At the ωB97M-V//ωB97X-D3(BJ) level, gaseous InMe2(tBu) (name: (tert-butyl)dimethylindium) shows an energy change on structural relaxation of the cation after vertical ionization of -1.00 eV.